Computed values

GaSnTi (space group No. 70) was studied in r²SCAN, where its crystal density equals 6.31 g/cc, its ΔE vs. competing phases equals 243 meV/atom, its cohesive energy E_c equals 3.73 eV atom⁻¹ and its electronic DOS g(E_F) equals 0.51 per eV per atom.

BaNiInO4 (space group P3) was studied in r2SCAN+U, where its calculated E_g equals 0.00 eV.

U2Co2Al (space group Immm) was studied in r²SCAN, where its crystal density equals 12.19 g/cc, its ΔE vs. competing phases equals 116 meV/atom, its cohesive energy E_c equals 4.94 eV atom⁻¹ and its electronic DOS g(E_F) equals 0.98 per eV per atom. In the lab, U2Co2Al (U3Si2 type, P4/mbm) shows a density of 11.85 g/cm³ (X-ray density).

Fe₂GeIn₂O₁₀PTh₄ (space group No. 99) was studied in r2SCANh, where its crystal density equals 7.84 g/cc and its ΔE vs. competing phases equals 128 meV/atom.

Within r²SCAN, Cu₂O₅Ru (space group No. 10) is found to have a volume of 10.2 Å3/atom.

Within r2SCAN+U, BaFeLaMoO₆ (space group No. 11) is found to have an E_f of -2.69 eV atom⁻¹.

Within r²SCAN, YNi2C2 (space group Pmc21) is found to have a crystal density of 6.12 g/cc, a ΔE vs. competing phases of 268 meV/atom, a cohesive energy E_c of 5.82 eV atom⁻¹ and an electronic DOS g(E_F) of 0.38 per eV per atom.

Within r²SCAN, Ni₃SiW₂ (space group No. 194) is found to have a bulk modulus B_0 of 288 GPa.

Within r2SCAN+U, Ni2WO5 (space group P-1) is found to have a volume of 11.1 Å3/atom.

Within r2SCAN+rVV10, OSZn₂ (space group No. 160) is found to have an E_f of -1.16 eV atom⁻¹.

Within r²SCAN, N₂Ta₃ (space group No. 139) is found to have a crystal density of 15.60 g/cc, a ΔE vs. competing phases of 147 meV/atom, a cohesive energy E_c of 7.71 eV atom⁻¹ and an electronic DOS g(E_F) of 0.45 per eV per atom.

Within r²SCAN, the (110) surface plane of AuGaPdSc (space group No. 216) is found to have a vacuum work function of 4.05 eV.

Within r²SCAN, NbO₅V (space group No. 12) is found to have a rigidity modulus of 51 GPa and a Young's modulus of 133 GPa.

Within r²SCAN, Ca₄Si₂Sr (space group No. 129) is found to have a crystal density of 2.21 g/cc, a ΔE vs. competing phases of 118 meV/atom, a cohesive energy E_c of 3.13 eV atom⁻¹ and an electronic DOS g(E_F) of 0.19 per eV per atom.

InNiO₃ (space group No. 14) was studied in HSE, where its calculated E_g equals 1.74 eV.

Al₄FeRh₃ (space group No. 229) (double counting: fixed, bands: r2scan, kelvin: 600) was studied in r2SCAN+DMFT at 600 K with a fixed double counting, paramagnetic, where its gap in the paramagnetic DMFT spectral function equals 0.0 eV, its DMFT mass enhancement equals 1.18, its γ_DMFT per f.u. equals 5.3 mJ/(mol K²), its DMFT long-time local moment along one axis in the paramagnetic state, maximum over sites equals 0.07 μB and its largest equal-time local moment along one axis in DMFT equals 1.57 μB.